r2SCAN gives the (10-10) surface of VRu3 (P63/mmc) a surface energy γ of 2.53 J/m^2.
r2SCAN gives the (100) Zn7GeS8H8Cl8 surface (No. 1) (remark: perhaps lowered by a distortion) a surface energy γ of 0.21 J/m^2.
r2SCAN gives the (130) Hf4YN6 surface (No. 63) a surface energy γ of 1.68 J/m^2.
r2SCAN+rVV10 predicts that the (0001) surface of GeSi (P-6m2) has a surface energy γ of 1.35 J/m^2.
r2SCAN predicts that the (10-10) surface of SrZr2N3 (P63mc) has a surface energy γ of 1.36 J/m^2.
r2SCAN predicts that a (100) slab of DyAlO3 (dysprosium orthoaluminate) (No. 62) has a surface energy γ of 1.88 J/m^2.
r2SCAN+rVV10 gives the (110) AgLi2Sb surface (No. 216) a surface energy γ of 0.67 J/m^2.
r2SCAN predicts that the (0001) Ta3CoS6 surface (No. 182) has a surface energy γ of 0.55 J/m^2.
r2SCAN predicts that the (001) Pd2Gd2O7 surface (No. 4) has a surface energy γ of 0.99 J/m^2.
r2SCAN+rVV10 predicts that the (10-11) surface of LiSnN (P63mc) (remark: may be polar) has a surface energy γ of 0.74 J/m^2.
r2SCAN predicts that the (013) RuNi surface (No. 59) has a surface energy γ of 2.63 J/m^2.
r2SCAN gives the (001) Au4Y2Na surface (No. 139) a surface energy γ of 0.52 J/m^2.